Compound, Case, Theory, Remark, Result
N at the coincidence interface of Cu(111) with Ti-terminated TiN(111), "one solute atom per 0.66 nm², matched at 4:3 surface cells, rotated by 30°, TiN strained by -2.4% and -2.4%", DFT (r2SCAN), "not checked against measurements; an idealized interface, with no sites tried inside the TiN; the conductor would break within itself first", "ΔEFS of an interstitial solute, bulk Cu site to TiN fracture surface (negative if bound) -4.52 eV"
sigma-5 (210)[001] symmetric tilt grain boundary in fcc Cu with O impurity, Γ = 1/0.86 atoms/nm², DFT (r2SCAN), not checked against measurements, "free surface segregation energy of an interstitial solute relative to bulk Cu, solute left in place on cleaving (< 0 when bound) -2.09 eV"
N at the coincidence interface between Cu(111) and bcc Ta(110), "areal solute density 1/0.78 nm⁻², commensurate 14:10 surface cells, θ = 10.2°, ε(Ta) = 3.1%, -2.7%", DFT (r2SCAN), "not checked against measurements; an idealized interface, with no sites tried inside the Ta; the conductor would break within itself first", free-surface segregation energy from an interstitial site in bulk Cu (negative if bound) (solute on the Ta fracture surface) -5.27 eV